Relaxed structures from a DFT study of the reaction Ti-O + HF → Ti-F + H-O of one molecule with one Ti-O bond in amorphous SrTiO3

They can include metastable forms, forms that only their symmetry keeps from distorting, and reference structures, such as a clean host or a free molecule. Many lattices were held, and may come from another functional. Learned potentials proposed many of the starting structures, and made any amorphous part.

A cell of the film after the reaction (1 F, 1 H, 63 O, 21 Sr and 21 Ti atoms), relaxed in r2SCAN+rVV10:
107
Lattice="11.5329 0.0916 -0.0986 0.0963 11.2279 0.1256 -0.1031 0.1355 11.4863" pbc="T T T"
O 0.605 5.159 0.111
Ti 9.366 8.479 0.064
O 10.226 3.522 0.228
O 8.095 9.923 0.276
Sr 5.547 0.078 0.387
Ti 4.259 3.245 0.403
Sr 7.67 3.317 0.439
Ti 3.631 8.842 0.379
O 3.766 6.956 0.801
O 5.474 4.61 0.851
O 9.782 6.861 0.95
O 0.256 11.028 0.93
O 8.672 1.143 1.139
Ti 10.267 5.072 1.261
O 1.6 8.972 1.369
O 4.294 1.888 1.59
O 1.074 2.552 1.661
O 4.117 9.857 1.808
Sr 2.34 0.416 1.974
O 6.227 7.064 2.03
Ti 8.462 10.764 2.004
Sr 1.654 6.647 2.115
O 9.772 9.302 2.112
O 3.176 4.43 2.228
O 8.814 4.701 2.224
Ti 4.898 5.914 2.23
Ti 0.161 9.512 2.461
O 11.531 4.838 2.648
Sr 10.464 1.847 2.7
O 6.796 10.89 2.666
Ti 1.804 3.673 3.071
Sr 8.42 7.115 3.103
O 7.212 2.299 3.629
O 0.353 8.11 3.597
O 0.505 10.862 3.622
O 8.977 0.136 3.664
O 5.645 4.848 3.696
O 3.974 6.784 3.71
Sr 5.271 9.209 3.713
Sr 4.79 2.616 3.87
O 2.353 2.289 4.098
Ti 7.293 0.71 4.318
O 1.613 4.929 4.546
O 10.421 3.254 4.632
Ti 11.168 4.818 4.665
O 5.448 0.426 4.8
O 9.781 6.002 4.845
O 7.64 9.025 4.758
Sr 8.056 4.14 5.029
Ti 5.206 6.065 5.052
Sr 10.104 9.572 5.09
O 6.958 6.556 5.17
O 3.393 9.577 5.201
Sr 1.827 0.21 5.503
Sr 1.901 7.468 5.527
O 4.789 7.61 6.144
O 7.521 1.223 6.177
Ti 7.071 8.182 6.251
O 11.26 7.825 6.397
O 4.865 5.038 6.533
Sr 2.428 3.896 6.584
O 11.465 5.019 6.567
Ti 5.444 0.779 6.714
O 4.689 2.39 6.703
O 11.322 10.991 6.673
Ti 10.248 6.412 6.799
Ti 4.073 9.407 6.864
O 6.001 9.72 6.861
O 8.673 8.087 7.098
O 1.393 1.808 7.342
O 8.507 5.241 7.295
F 2.074 9.194 7.29
O 3.912 11.164 7.447
O 9.906 2.035 7.612
O 2.658 6.163 7.624
Ti 11.427 1.042 7.757
Ti 4.43 6.446 7.852
Ti 8.202 1.184 8.042
O 6.486 7.139 8.179
O 6.297 0.803 8.394
Sr 10.836 9.081 8.426
Sr 6.047 3.601 8.635
O 4.107 8.324 8.56
Ti 8.154 6.473 8.7
O 10.205 6.553 8.663
O 8.979 10.897 8.773
Sr 9.961 4.02 9.012
H 3.326 8.565 9.13
Sr 6.791 9.633 9.213
Sr 2.784 1.356 9.323
O 4.576 5.522 9.395
O 8.134 2.358 9.48
O 0.506 11.089 9.494
O 7.696 5.222 9.937
O 0.27 2.522 9.991
Sr 2.227 6.183 10.109
O 8.293 7.922 10.148
O 2.102 8.62 10.438
O 5.119 2.498 10.645
Sr 9.893 0.846 10.666
O 10.75 9.254 10.846
O 2.563 3.586 10.918
Sr 5.981 6.832 10.959
O 5.054 9.217 10.954
Ti 1.086 10.146 11.088
O 2.721 11.025 11.249
Ti 0.706 3.468 11.458

A cell of the film with the gas or its products, at a minimum along the reaction's path (1 F, 1 H, 63 O, 21 Sr and 21 Ti atoms), relaxed in r2SCAN+rVV10:
107
Lattice="11.5329 0.0916 -0.0986 0.0963 11.2279 0.1256 -0.1031 0.1355 11.4863" pbc="T T T"
O 10.3 3.682 0.074
Ti 9.3 8.481 0.142
O 0.797 5.221 0.236
Ti 3.608 8.931 0.33
O 8.051 9.947 0.348
Sr 5.648 0.082 0.448
Ti 4.322 3.213 0.409
Sr 7.713 3.372 0.396
O 5.457 4.667 0.792
O 3.794 7.046 0.779
O 9.779 6.856 0.982
O 0.186 11.068 0.978
O 8.661 1.15 1.206
Ti 10.317 5.098 1.272
O 1.638 9.098 1.459
O 4.399 1.906 1.632
O 1.002 2.684 1.619
O 4.132 9.924 1.775
Sr 2.323 0.526 1.877
Sr 1.669 6.731 2.007
O 6.239 7.112 1.986
Ti 8.462 10.77 2.102
O 8.891 4.632 2.219
Ti 4.902 5.968 2.176
O 9.745 9.324 2.19
O 3.188 4.459 2.253
Ti 0.174 9.575 2.494
Sr 10.505 1.805 2.728
O 0.04 4.853 2.796
O 6.783 10.885 2.76
Ti 1.797 3.727 3.078
Sr 8.401 7.063 3.103
O 7.143 2.305 3.642
O 5.704 4.873 3.6
O 0.331 8.126 3.593
O 3.998 6.796 3.691
Sr 5.17 9.224 3.735
O 0.544 10.905 3.658
O 8.941 0.16 3.769
Sr 4.733 2.707 3.921
O 2.322 2.231 3.955
Ti 7.22 0.735 4.338
O 10.415 3.257 4.614
O 1.62 4.827 4.652
Ti 11.172 4.817 4.674
O 7.637 8.949 4.685
O 5.348 0.46 4.848
O 9.816 6.056 4.867
Ti 5.293 6.035 4.994
Sr 8.085 4.094 5.067
Sr 10.15 9.495 5.082
O 7.073 6.448 5.163
Sr 1.91 7.378 5.394
Sr 1.967 0.289 5.492
O 3.197 9.422 5.463
O 5.043 7.661 6.008
O 7.414 1.364 6.209
Ti 7.121 8.121 6.181
O 4.939 5.035 6.46
O 11.388 7.814 6.532
O 11.388 4.99 6.575
O 11.506 10.806 6.628
Ti 5.417 0.829 6.762
Ti 10.264 6.461 6.789
O 6.172 9.754 6.849
O 4.549 2.377 6.888
Sr 2.248 3.963 6.892
Ti 4.315 9.337 6.915
O 8.758 8.002 7.004
O 8.435 5.146 7.354
O 2.72 6.263 7.407
O 9.947 1.88 7.539
O 3.947 11.086 7.465
O 1.41 1.696 7.564
Ti 11.43 0.826 7.743
Ti 4.472 6.517 7.773
Ti 8.187 1.194 8.027
O 6.519 7.159 8.191
O 6.261 0.804 8.442
O 4.029 8.307 8.354
Sr 6.085 3.684 8.598
Sr 10.581 8.988 8.56
Ti 8.154 6.405 8.717
O 10.163 6.504 8.675
O 8.915 10.865 8.743
Sr 10.1 3.983 8.863
F 1.066 4.368 9.099
Sr 6.796 9.631 9.217
Sr 3.201 1.237 9.265
O 4.514 5.547 9.299
H 0.755 2.37 9.355
O 8.182 2.367 9.429
O 0.34 10.92 9.494
Sr 2.155 6.341 9.879
O 7.631 5.235 9.983
O 0.143 2.258 10.107
O 8.33 7.955 10.146
O 1.92 8.614 10.582
Sr 9.792 0.752 10.692
O 5.222 2.497 10.659
Sr 5.899 6.869 10.893
O 5.012 9.304 10.875
O 2.593 3.281 10.981
O 10.678 9.267 10.965
Ti 1.026 10.155 11.113
O 2.672 11.029 11.197
Ti 0.785 3.584 11.431

A cell of the film after the reaction (1 F, 1 H, 63 O, 21 Sr and 21 Ti atoms), relaxed in r2SCAN+rVV10:
107
Lattice="11.5329 0.0916 -0.0986 0.0963 11.2279 0.1256 -0.1031 0.1355 11.4863" pbc="T T T"
O 10.293 3.815 -0.009
Ti 9.291 8.485 0.126
O 0.839 5.245 0.269
Ti 3.614 8.94 0.309
O 8.066 9.966 0.347
Sr 5.657 0.091 0.431
Ti 4.335 3.205 0.393
Sr 7.746 3.404 0.396
O 3.8 7.061 0.748
O 5.461 4.673 0.767
O 9.803 6.895 0.992
O 0.176 11.063 0.966
O 8.655 1.162 1.228
Ti 10.355 5.138 1.255
O 1.631 9.091 1.43
O 4.417 1.908 1.623
O 0.984 2.711 1.576
Sr 2.322 0.547 1.848
O 4.126 9.931 1.756
Sr 1.71 6.737 2.03
O 6.251 7.115 1.959
Ti 8.458 10.781 2.131
O 3.203 4.454 2.245
O 8.929 4.645 2.202
Ti 4.923 5.963 2.157
O 9.75 9.346 2.203
Ti 0.173 9.575 2.486
Sr 10.526 1.799 2.721
O 0.067 4.867 2.805
O 6.771 10.893 2.764
Ti 1.796 3.724 3.049
Sr 8.404 7.04 3.099
O 7.123 2.323 3.629
O 5.72 4.881 3.571
O 0.35 8.135 3.59
O 0.539 10.909 3.644
O 4.006 6.796 3.667
Sr 5.168 9.224 3.723
O 8.924 0.175 3.788
O 2.311 2.208 3.897
Sr 4.714 2.73 3.911
Ti 7.195 0.761 4.338
O 10.433 3.251 4.603
O 1.642 4.793 4.662
Ti 11.193 4.808 4.671
O 7.638 8.921 4.66
O 5.325 0.486 4.85
O 9.833 6.046 4.868
Ti 5.297 6.03 4.977
Sr 8.107 4.076 5.077
Sr 10.145 9.49 5.073
O 7.081 6.423 5.165
Sr 1.919 7.362 5.392
Sr 1.965 0.272 5.456
O 3.204 9.405 5.456
O 5.044 7.646 5.993
O 7.387 1.409 6.197
Ti 7.132 8.103 6.166
O 4.92 5.021 6.429
O 11.401 7.808 6.518
O 11.403 4.983 6.585
O 11.498 10.798 6.639
Ti 5.399 0.838 6.769
Ti 10.277 6.455 6.788
O 6.175 9.745 6.816
O 4.521 2.376 6.943
Sr 2.231 3.966 6.925
Ti 4.324 9.328 6.906
O 8.77 8.005 6.986
O 1.412 1.684 7.441
O 8.456 5.132 7.353
O 2.716 6.268 7.42
O 9.932 1.895 7.469
O 3.948 11.071 7.466
Ti 11.435 0.873 7.703
Ti 4.478 6.503 7.759
Ti 8.195 1.193 7.994
O 6.533 7.142 8.165
O 6.274 0.788 8.426
O 4.065 8.295 8.352
Sr 10.618 9.011 8.521
Sr 6.098 3.671 8.597
Ti 8.168 6.389 8.711
O 10.165 6.514 8.672
O 8.919 10.853 8.691
Sr 10.134 3.943 8.845
Sr 3.148 1.282 9.215
F 1.016 4.368 9.223
Sr 6.792 9.623 9.182
O 4.52 5.529 9.281
O 8.199 2.339 9.414
O 0.369 11.003 9.501
Sr 2.172 6.356 9.892
O 7.619 5.228 9.971
H 0.542 1.362 10.195
O 0.032 2.19 10.223
O 8.307 7.946 10.157
O 1.921 8.627 10.543
O 5.233 2.492 10.645
Sr 9.686 0.651 10.705
Sr 5.897 6.874 10.867
O 5.018 9.32 10.859
O 10.656 9.292 10.922
O 2.6 3.239 10.974
Ti 1.021 10.137 11.117
O 2.647 11.052 11.173
Ti 0.797 3.613 11.377

A cell of the film with the gas or its products, at a minimum along the reaction's path (1 F, 1 H, 63 O, 21 Sr and 21 Ti atoms), relaxed in r2SCAN+rVV10:
107
Lattice="11.5329 0.0916 -0.0986 0.0963 11.2279 0.1256 -0.1031 0.1355 11.4863" pbc="T T T"
Ti 9.358 8.451 0.103
O 8.021 9.875 0.225
O 10.245 3.446 0.287
Ti 3.627 8.922 0.314
Sr 5.563 0.098 0.434
Ti 4.268 3.242 0.424
Sr 7.616 3.357 0.523
O 5.466 4.648 0.751
O 3.791 7.021 0.754
O 9.797 6.799 0.914
O 0.117 11.097 1.01
O 8.511 1.139 1.087
Ti 10.25 5.022 1.264
O 1.582 9.151 1.548
O 4.357 1.929 1.671
O 1.1 2.571 1.668
Sr 1.509 6.733 1.778
O 4.152 9.861 1.794
O 6.268 7.063 1.934
Ti 8.423 10.722 1.931
Sr 2.329 0.435 2.001
O 9.707 9.236 2.022
O 3.16 4.514 2.111
Ti 4.888 5.982 2.126
O 8.828 4.668 2.273
Sr 10.436 1.841 2.641
Ti 0.094 9.56 2.573
O 0.051 4.809 2.669
O 6.786 10.8 2.717
Ti 1.865 3.71 3.022
Sr 8.452 7.162 3.094
O 5.685 4.824 3.577
O 0.264 8.067 3.56
O 9.151 11.245 3.627
O 4.06 6.811 3.678
O 0.529 10.892 3.728
Sr 5.137 9.2 3.796
O 7.324 2.133 3.891
Sr 4.921 2.574 3.991
O 2.455 2.341 4.084
Ti 7.376 0.451 4.339
O 1.643 4.938 4.491
O 10.527 3.291 4.574
Ti 11.23 4.873 4.61
O 9.895 6.11 4.809
O 7.533 9.069 4.782
Ti 5.303 6.005 4.946
O 5.482 0.357 4.967
Sr 8.153 4.192 5.003
O 7.053 6.523 5.129
Sr 10.019 9.717 5.304
Sr 1.869 7.347 5.367
Sr 1.89 0.27 5.527
O 3.156 9.405 5.544
O 8.151 0.357 6.063
O 4.957 7.584 6.081
Ti 7.068 8.141 6.255
O 4.905 4.945 6.383
Sr 2.446 3.794 6.472
O 11.383 7.965 6.473
O -0.015 4.993 6.629
Ti 5.247 0.622 6.836
O 4.431 2.215 6.816
F 7.43 2.839 6.806
Ti 10.341 6.525 6.763
O 11.489 10.942 6.788
Ti 4.183 9.207 7.046
O 6.016 9.672 7.005
O 8.712 8.141 7.074
O 8.678 5.387 7.235
O 1.426 1.798 7.406
O 2.652 5.993 7.404
O 9.991 2.056 7.62
Ti 8.303 1.168 7.705
Ti 4.397 6.363 7.724
O 3.844 10.978 7.669
Ti -0.039 0.93 7.948
O 6.413 0.863 8.243
O 6.522 7.105 8.185
O 3.777 8.087 8.383
Sr 5.9 3.485 8.513
Sr 10.686 9.113 8.54
O 10.328 6.621 8.644
Ti 8.212 6.475 8.663
Sr 10.262 4.142 8.813
O 9.023 11.034 8.816
O 4.527 5.475 9.282
Sr 6.95 9.73 9.278
Sr 2.797 1.364 9.402
O 8.161 2.54 9.548
H 8.076 3.528 9.562
O 0.481 11.082 9.588
Sr 2.17 6.352 9.844
O 7.779 5.147 9.858
O 0.295 2.506 9.975
O 8.361 7.912 10.1
Sr 9.864 1.034 10.652
O 5.097 2.438 10.665
O 1.891 8.581 10.691
Sr 5.924 6.837 10.813
O 5.007 9.284 10.826
O 2.583 3.5 10.925
O 10.735 9.248 10.924
Ti 0.99 10.172 11.214
O 2.675 11.012 11.299
Ti 0.747 3.468 11.432
O 0.494 5.272 11.399

A cell of the film after the reaction (1 F, 1 H, 63 O, 21 Sr and 21 Ti atoms), relaxed in r2SCAN+rVV10:
107
Lattice="11.5329 0.0916 -0.0986 0.0963 11.2279 0.1256 -0.1031 0.1355 11.4863" pbc="T T T"
Ti 9.362 8.468 0.11
O 10.213 3.499 0.224
O 8.026 9.903 0.217
Ti 3.624 8.898 0.335
Sr 5.556 0.069 0.439
Ti 4.304 3.233 0.389
Sr 7.644 3.405 0.456
O 5.474 4.647 0.77
O 3.8 7.019 0.793
O 9.826 6.814 0.915
O 0.148 11.09 1.016
O 8.521 1.148 1.089
Ti 10.266 5.035 1.262
O 4.358 1.91 1.621
O 1.08 2.567 1.648
O 1.589 9.134 1.551
Sr 1.533 6.711 1.806
O 4.149 9.854 1.804
Ti 8.416 10.736 1.94
Sr 2.324 0.433 2.001
O 6.275 7.059 1.973
O 9.7 9.248 2.015
O 3.176 4.483 2.114
Ti 4.897 5.971 2.155
O 8.843 4.675 2.265
Sr 10.422 1.848 2.639
Ti 0.092 9.55 2.57
O 0.052 4.789 2.68
O 6.774 10.813 2.724
Ti 1.867 3.694 3.014
Sr 8.48 7.155 3.118
O 5.687 4.817 3.607
O 0.239 8.054 3.557
O 9.148 11.241 3.628
O 4.053 6.795 3.693
O 0.515 10.876 3.731
Sr 5.144 9.175 3.788
O 7.334 2.132 3.9
Sr 4.926 2.566 3.918
O 2.462 2.312 4.059
Ti 7.37 0.45 4.342
O 1.658 4.919 4.482
O 10.529 3.261 4.588
Ti 11.235 4.845 4.614
O 9.891 6.063 4.839
O 7.549 9.057 4.774
O 5.478 0.396 4.985
Sr 8.154 4.178 5.025
Ti 5.307 6.007 4.973
O 7.056 6.519 5.146
Sr 10.018 9.714 5.327
Sr 1.846 7.347 5.367
Sr 1.861 0.277 5.524
O 3.142 9.417 5.509
O 8.164 0.314 6.049
O 4.952 7.601 6.071
Ti 7.067 8.151 6.257
O 4.926 4.975 6.432
Sr 2.455 3.81 6.494
O 11.357 7.919 6.49
O 0.026 4.967 6.619
Ti 5.244 0.67 6.85
F 7.45 2.782 6.821
Ti 10.363 6.438 6.812
O 11.471 10.976 6.813
O 4.455 2.266 6.901
Ti 4.178 9.235 7.005
O 6.013 9.681 6.982
O 8.683 8.142 7.118
O 8.652 5.375 7.272
O 1.438 1.807 7.41
O 2.645 6.027 7.383
O 3.835 11.007 7.63
Ti 8.311 1.075 7.707
O 9.946 2.032 7.739
Ti 4.378 6.413 7.74
Ti -0.026 0.963 7.983
O 6.487 7.129 8.2
O 6.416 0.81 8.276
O 3.748 8.142 8.354
Sr 6.017 3.663 8.496
Sr 10.704 9.087 8.537
Ti 8.19 6.523 8.678
O 10.331 6.571 8.685
O 9.016 10.922 8.789
Sr 9.934 4.067 9.055
O 4.483 5.524 9.301
Sr 6.915 9.679 9.262
Sr 2.848 1.348 9.366
O 8.044 2.316 9.607
O 0.508 11.079 9.587
H 7.224 1.831 9.811
Sr 2.084 6.354 9.795
O 7.727 5.235 9.888
O 0.251 2.508 9.96
O 8.366 7.93 10.112
Sr 9.86 0.886 10.655
O 5.224 2.47 10.657
O 1.892 8.566 10.695
Sr 5.909 6.841 10.845
O 5.001 9.262 10.842
O 2.609 3.433 10.9
O 10.724 9.29 10.922
Ti 1.019 10.167 11.214
O 2.695 11.005 11.294
Ti 0.765 3.451 11.405
O 0.541 5.26 11.436

A cell of the film with the gas or its products, at a minimum along the reaction's path (1 F, 1 H, 63 O, 21 Sr and 21 Ti atoms), relaxed in r2SCAN+rVV10:
107
Lattice="11.2745 0.0599 0.3633 0.0563 11.0389 -0.1256 0.3775 -0.1313 12.0262" pbc="T T T"
Ti 0.352 0.599 0.084
Sr 3.319 2.099 0.304
O 2.081 10.986 0.454
O 0.592 2.495 0.6
O 2.358 8.277 0.6
O 4.911 9.777 0.631
Sr 8.65 10.206 0.57
O 7.09 1.094 0.838
O 5.529 3.674 0.813
O 5.745 6.469 1.132
Sr 3.222 5.971 1.331
Ti 6.018 8.372 1.312
O 0.654 5.258 1.43
Ti 3.19 9.593 1.419
O 8.063 4.9 1.53
Sr 9.073 2.445 1.738
Ti 9.805 5.573 1.673
Sr 0.183 8.804 1.833
O 10.497 0.213 2.042
Ti 6.313 5.008 2.24
Ti 0.912 3.52 2.265
O 2.703 3.501 2.263
O 7.169 9.167 2.447
O 4.232 1.38 2.604
O 9.927 7.027 2.718
O 4.177 8.325 2.661
O 2.125 9.867 2.927
O 10.111 4.292 3.079
O 4.607 5.031 3.138
Sr 6.391 0.428 3.216
O 6.411 3.178 3.207
O 0.361 1.985 3.26
Ti 4.527 3.042 3.271
O 6.934 6.017 3.695
O 1.097 7.406 3.709
Ti 10.304 0.386 3.99
O 8.719 1.2 4.011
Ti 2.787 8.286 4.03
Ti 11.178 5.993 4.064
O 0.917 4.421 4.175
O 10.11 9.671 4.285
Sr 8.219 7.97 4.411
Sr 2.655 0.646 4.707
Ti 5.257 6.416 4.676
O 3.39 6.737 4.771
O 4.193 2.689 5.021
Sr 7.978 4.118 4.974
O 5.263 0.215 5.32
Ti 11.409 2.742 5.435
O 10.116 6.312 5.385
O 5.886 7.884 5.5
O 2.661 9.336 5.475
O 11.067 0.826 5.684
Sr 2.891 4.637 5.895
O 5.311 5.238 5.952
O 1.548 2.665 6.114
H 9.343 9.62 6.12
Sr 0.379 8.644 6.151
O 9.947 3.31 6.261
Ti 5.25 1.625 6.41
O 6.896 2.498 6.376
F 8.256 7.479 6.832
Sr 8.843 1.096 6.97
Sr 4.723 9.546 6.974
O 9.377 9.717 7.093
O 1.004 6.483 7.213
O 3.553 0.903 7.363
O 7.691 4.833 7.39
Sr 10.056 5.288 7.71
Sr 6.041 6.583 7.799
O 6.039 0.59 7.964
O 4.996 2.977 8.029
Ti 6.862 3.473 8.125
Sr 1.455 1.906 8.331
O 3.647 7.697 8.301
O 2.986 4.803 8.498
Ti 2.301 6.54 8.473
Ti 8.466 8.589 8.478
O 6.739 8.787 8.614
O 0.473 9.308 8.606
O 10.412 1.004 8.903
O 8.23 2.52 8.898
Ti 4.544 1.066 8.992
O 8.888 6.985 9.242
Ti 4.223 4 9.649
O 6.036 4.663 9.569
O 4.299 10.504 9.579
O 10.904 3.576 9.711
O 3.304 2.342 9.87
O 9.106 9.733 9.909
Ti 10.875 10.627 9.89
Ti 9.664 2.369 10.119
O 1.596 6.762 10.1
O 1.188 0.411 10.296
Sr 2.49 9.187 10.304
Sr 6.476 10.21 10.549
Sr 10.688 7.646 10.62
O 5.751 1.633 10.652
Sr 1.171 4.476 11.002
Sr 7.717 5.71 11.229
O 3.633 4.529 11.26
O 8.442 3.19 11.389
O 10.114 1.09 11.514
O 11.303 9.678 11.78
Ti 6.869 2.366 11.874
O 10.312 5.736 11.929
O 7.488 8.253 11.896

A cell of the film after the reaction (1 F, 1 H, 63 O, 21 Sr and 21 Ti atoms), relaxed in r2SCAN+rVV10:
107
Lattice="11.2745 0.0599 0.3633 0.0563 11.0389 -0.1256 0.3775 -0.1313 12.0262" pbc="T T T"
Ti 0.382 0.613 0.123
Sr 3.321 2.121 0.293
O 2.109 10.988 0.463
O 0.62 2.49 0.605
O 2.416 8.278 0.587
Sr 8.66 10.191 0.618
O 4.958 9.805 0.704
O 7.085 1.09 0.825
O 5.53 3.678 0.816
O 5.735 6.462 1.128
Sr 3.227 5.964 1.311
O 0.65 5.245 1.426
Ti 6.038 8.363 1.363
Ti 3.22 9.596 1.434
O 8.056 4.878 1.534
Ti 9.796 5.556 1.679
Sr 9.054 2.436 1.751
Sr 0.218 8.777 1.8
O 10.531 0.235 2.024
Ti 0.924 3.528 2.279
O 2.71 3.522 2.263
Ti 6.309 5.034 2.252
O 7.191 9.165 2.491
O 4.222 1.402 2.599
O 9.93 7.017 2.717
O 4.194 8.315 2.692
O 2.142 9.864 2.922
O 10.106 4.284 3.088
O 4.606 5.051 3.15
Sr 6.361 0.417 3.193
O 6.409 3.196 3.22
O 0.389 1.976 3.274
Ti 4.527 3.058 3.273
O 6.941 6.092 3.67
O 1.12 7.372 3.688
Ti 10.343 0.362 3.977
O 8.712 1.1 3.994
Ti 2.78 8.287 4.048
Ti 11.171 5.989 4.058
O 0.913 4.42 4.172
O 10.255 9.641 4.173
Sr 8.273 8.068 4.49
Sr 2.633 0.649 4.697
Ti 5.277 6.462 4.681
O 3.413 6.772 4.833
O 4.167 2.695 5.018
Sr 7.933 4.196 4.995
O 5.248 0.219 5.307
Ti 11.385 2.743 5.439
O 10.139 6.354 5.399
O 5.915 7.906 5.543
O 2.601 9.341 5.478
O 11.043 0.827 5.7
Sr 2.899 4.646 5.892
O 5.357 5.247 5.922
Sr 0.251 8.58 6.043
O 1.506 2.701 6.142
O 9.899 3.311 6.222
O 6.859 2.531 6.348
Ti 5.222 1.629 6.396
Sr 8.739 1.077 6.84
F 8.293 7.536 6.892
Sr 4.7 9.552 6.978
O 0.987 6.47 7.209
O 3.545 0.899 7.348
O 9.403 9.715 7.273
O 7.689 4.848 7.41
Sr 10.062 5.255 7.729
Sr 6.014 6.584 7.814
H 9.96 10.313 7.812
O 6.03 0.592 7.939
O 4.99 2.974 8.027
Ti 6.859 3.472 8.119
Sr 1.422 1.794 8.301
O 3.621 7.739 8.313
O 3.052 4.86 8.466
Ti 2.289 6.56 8.463
Ti 8.448 8.552 8.591
O 0.444 9.293 8.63
O 6.715 8.755 8.698
O 8.224 2.485 8.845
O 10.343 0.877 8.89
Ti 4.544 1.073 8.989
O 8.887 6.928 9.301
Ti 4.218 3.998 9.633
O 6.034 4.646 9.573
O 4.301 10.518 9.588
O 10.904 3.485 9.677
O 3.273 2.342 9.834
O 9.102 9.676 10.026
Ti 10.89 10.584 9.989
Ti 9.642 2.303 10.087
O 1.596 6.732 10.104
O 1.19 0.392 10.316
Sr 2.503 9.174 10.305
O 5.734 1.644 10.646
Sr 6.468 10.216 10.601
Sr 10.694 7.608 10.658
Sr 1.158 4.426 10.984
Sr 7.706 5.692 11.237
O 8.433 3.167 11.348
O 3.619 4.505 11.252
O 10.117 1.078 11.521
O 11.321 9.648 11.811
Ti 6.861 2.371 11.869
O 10.312 5.68 11.93
O 7.494 8.242 11.946

A cell of the film after the reaction (1 F, 1 H, 63 O, 21 Sr and 21 Ti atoms), relaxed in r2SCAN+rVV10:
107
Lattice="11.2745 0.0599 0.3633 0.0563 11.0389 -0.1256 0.3775 -0.1313 12.0262" pbc="T T T"
Ti 0.392 0.638 0.049
Sr 3.325 2.118 0.323
O 2.108 10.97 0.395
O 2.433 8.244 0.5
O 0.646 2.509 0.565
O 4.978 9.798 0.708
Sr 8.691 10.226 0.656
O 5.54 3.675 0.806
O 7.134 1.09 0.928
O 5.715 6.47 1.215
Sr 3.237 5.969 1.343
O 0.611 5.267 1.37
Ti 6.04 8.382 1.445
Ti 3.218 9.572 1.368
O 8.024 4.881 1.583
Ti 9.75 5.595 1.638
Sr 9.097 2.448 1.734
Sr 0.226 8.737 1.678
O 10.577 0.227 1.952
Ti 0.911 3.555 2.237
O 2.702 3.556 2.277
Ti 6.296 5.045 2.352
O 4.216 1.42 2.619
O 7.151 9.201 2.594
O 9.902 7.038 2.688
O 4.142 8.323 2.653
O 2.124 9.861 2.846
O 10.098 4.325 3.066
O 0.381 1.996 3.207
Sr 6.381 0.461 3.252
Ti 4.51 3.066 3.31
O 6.39 3.225 3.257
O 4.582 5.07 3.26
O 1.149 7.293 3.606
O 6.957 6.099 3.738
Ti 10.386 0.34 3.909
O 8.753 1.079 3.924
Ti 11.104 5.98 4.03
Ti 2.695 8.308 4.007
O 10.321 9.62 4.047
O 0.874 4.43 4.141
Sr 8.321 8.183 4.528
Sr 2.607 0.657 4.645
Ti 5.362 6.475 4.832
O 3.561 6.989 4.944
Sr 7.986 4.193 5.008
O 4.184 2.685 5.053
O 5.185 0.191 5.32
Ti 11.4 2.715 5.393
O 10.038 6.357 5.354
O 2.437 9.393 5.411
O 11.094 0.808 5.628
O 6.131 7.842 5.724
Sr 2.865 4.728 5.76
O 1.52 2.723 6.098
O 5.338 5.254 6.069
O 9.916 3.274 6.175
Ti 5.224 1.598 6.423
O 6.879 2.513 6.362
Sr 11.379 8.663 6.49
O 8.977 9.632 6.747
Sr 4.455 9.448 6.831
Sr 8.825 1.037 6.881
O 1.214 6.358 6.948
O 3.57 0.864 7.391
O 7.761 4.94 7.434
Sr 10.243 5.183 7.65
O 6.076 0.451 7.924
Sr 5.998 6.652 7.992
H 6.542 10.054 7.973
O 5.057 2.863 8.08
Ti 6.894 3.525 8.082
O 9.802 7.501 8.124
Sr 1.495 1.914 8.31
Ti 8.611 8.819 8.27
O 6.681 9.075 8.29
Ti 2.273 6.469 8.384
O 3.638 7.634 8.357
O 2.948 4.717 8.475
O 0.499 9.421 8.505
O 8.218 2.538 8.846
O 10.396 1.024 8.862
Ti 4.589 0.974 9.029
O 5.993 4.628 9.549
Ti 4.199 3.945 9.624
F 7.802 7.176 9.591
O 4.327 10.398 9.556
O 10.894 3.574 9.692
O 9.084 9.787 9.822
O 3.361 2.261 9.888
O 1.349 6.742 9.898
Ti 10.911 10.647 9.87
Ti 9.655 2.354 10.078
Sr 2.417 9.129 10.233
O 1.209 0.425 10.258
Sr 10.405 7.63 10.472
Sr 6.49 10.036 10.601
O 5.784 1.467 10.71
Sr 1.126 4.534 10.971
O 3.603 4.522 11.228
O 8.4 3.136 11.375
Sr 7.526 5.57 11.355
O 10.139 1.112 11.493
O 11.268 9.629 11.671
Ti 6.862 2.298 11.915
O 10.2 5.743 11.887
O 7.559 8.259 12.074
